| Formula | Symmetry | Case | Functional | Remark | Surface energy [J m⁻²] |
|---|---|---|---|---|---|
| ordered AgGa₀.₅Al₀.₅Te₂ | I-4, #82 | (1 1 0) slab | r²SCAN+rVV10 | perhaps lowered by a distortion | 0.6 |
| GdAg11AlAs3Se16 | Pm | (100) surface | r²SCAN+rVV10 | perhaps lowered by a distortion | 0.4 |
| Sc3In3Se4S2 | Cmcm | (001) surface | r²SCAN+rVV10 | may be polar | 0.7 |
| Co2(SeO3)F2 | Pnma | (001) surface | r²SCAN+U | - | 0.5 |
| FeRh₂Zn | Fm-3m, #225 | (2 1 0) slab | r2SCAN meta-GGA | - | 2.4 |
| Rb₂BrClF₈ | Immm, #71 | (1 0 0) slab | r2SCAN meta-GGA | - | 0.1 |
| AgPd₇O₁₂ | P2/m, #10 | (1 0 0) slab | r2SCAN meta-GGA | - | 1.2 |
| Si₃As₂H₆ | I2₁3, #199 | (1 0 0) slab | r2SCAN meta-GGA | - | 0.3 |
| Nb8Fe13Si3 | P-3m1 | (0001) surface | r2SCAN meta-GGA | - | 2.6 |
| Nb2S | Fmm2 | (011) surface | r²SCAN+D4 | - | 1.9 |
| fluorite-type CoSi2 | Fm-3m | (331) surface, no spin | r2SCAN meta-GGA | - | 1.9 |
| K₂ZrGe₂O₇ | C2/c, #15 | (0 0 1) slab | r²SCAN+rVV10 | - | 1.2 |